Er2Pt2Sn (space group P4/mbm, No. 127) by GGA-PBE -> density 12.88 g/cm^3, energy relative to competing phases 28 meV per atom, total DOS at the Fermi energy 0.48 per eV per atom
RbClO4 (space group F-43m) by GGA-PBE -> density 2.55 g/cm^3, energy relative to competing phases 44 meV per atom, atomization energy per atom 3.07 eV per atom [observed: RbClO4 (Pnma): density 3.04 g/cm³ (298 K)]
Ba2RuH6 (space group Fm-3m, No. 225) by r2SCAN meta-GGA -> density 4.89 g/cm^3, energy relative to competing phases -191 meV per atom, atomization energy per atom 3.38 eV per atom
Nb4VSi3 (space group I4/mcm, No. 140) by r2SCAN meta-GGA -> density 6.87 g/cm^3, energy relative to competing phases 4 meV per atom, atomization energy per atom 6.26 eV per atom, total DOS at the Fermi energy 0.44 per eV per atom
ZrReB (space group P-62m, No. 189) by r2SCAN meta-GGA -> density 11.60 g/cm^3, energy relative to competing phases 264 meV per atom, atomization energy per atom 6.95 eV per atom, total DOS at the Fermi energy 0.89 per eV per atom
BaMn2N2 (space group P21/c) by r2SCAN meta-GGA -> density 5.41 g/cm^3, energy relative to competing phases 42 meV per atom, atomization energy per atom 4.25 eV per atom
LiErTe2 (space group R-3m, No. 166) by r2SCAN+rVV10 -> density 6.38 g/cm^3, energy relative to competing phases -39 meV per atom
Ba3AgCoFeO8 (space group Cm) by r2SCAN+U -> density 5.81 g/cm^3
FeSbO4 (space group P21/c) by r2SCAN+U -> density 6.01 g/cm^3 [observed: FeSbO4 (rutile, P42/mnm): density 6 g/cm³ (powder)]
PmRh4Bi (space group F-43m, No. 216) by r2SCAN meta-GGA -> density 11.83 g/cm^3, energy relative to competing phases 69 meV per atom, total DOS at the Fermi energy 0.48 per eV per atom
EuBi2S4 (space group R-3m, No. 166) by r2SCAN meta-GGA -> density 6.13 g/cm^3, energy relative to competing phases 58 meV per atom, atomization energy per atom 3.61 eV per atom, total DOS at the Fermi energy 0.25 per eV per atom
CdZn2Se3 (space group Cmc21, No. 36) by r2SCAN+rVV10 -> density 5.48 g/cm^3, energy relative to competing phases 4 meV per atom, atomization energy per atom 2.92 eV per atom
Lu3Zn2F13 (space group C2/m) by GGA-PBE -> density 3.85 g/cm^3, energy relative to competing phases 33 meV per atom, atomization energy per atom 5.07 eV per atom
CaCO3 (space group P21/m, No. 11) by GGA-PBE -> density 2.74 g/cm^3, energy relative to competing phases 33 meV per atom, atomization energy per atom 6.07 eV per atom [observed: CaCO3 (R-3c): cohesive energy 2849.3 kJ/mol, or 5.9062 eV per atom (298 K, standard enthalpy of atomisation); CaCO3 (calcite, R-3c): density 2.712 g/cm³ (298 K)]
Li6Fe3Sc5S14 (space group P3m1) by r2SCAN meta-GGA -> density 2.84 g/cm^3, energy relative to competing phases 61 meV per atom, atomization energy per atom 4.63 eV per atom, total DOS at the Fermi energy 0.19 per eV per atom
Sb2O3 (space group P21/c, No. 14) by r2SCAN meta-GGA -> density 5.25 g/cm^3, energy relative to competing phases 13 meV per atom, atomization energy per atom 4.08 eV per atom [observed: Sb2O3 (phase not stated): cohesive energy 4.14 eV per atom (heats of formation); Sb2O3 (valentinite, orthorhombic, Pccn): density 5.8292 g/cm³ (X-ray)]